monolayer of GeTe isostructural with SnS, lowest form kept from a search in a 2×2 cell, on the polar form's lattice, space group Pmn21 by r2SCAN+rVV10 (remark: not checked against measurements; the gap closes, so it's sensitive to the k-mesh; only roughly relaxed, and may have returned to the polar or another known form) -> energy relative to the polar form 0.00 meV per 4-atom cell
Janus monolayer Pb2SeTe of SnS type with Pb–Se in the top sublayer and Pb–Te in the bottom sublayer, in a form with no polar shift, on the polar form's lattice by r2SCAN+rVV10 (remark: not checked against measurements) -> energy relative to the polar form 11.84 meV per 4-atom cell
SnS-structured monolayer SnGeSeTe with Ge and Se uppermost and Sn and Te lowermost, in a form with no polar shift, on its own relaxed lattice by LDA (remark: not checked against measurements; the gap closes away from the polar form, so it's sensitive to the k-mesh) -> energy relative to the polar form 105.14 meV per 4-atom cell
2D SnS (monolayer, SnS prototype), at +2% strain along the zigzag axis with the other axis held, in a form that is relaxed from a start with the two planes slid opposite ways, and the metals close together between the chalcogens, on the polar form's lattice by r2SCAN+rVV10 (remark: not checked against measurements) -> energy relative to the polar form 392.41 meV per 4-atom cell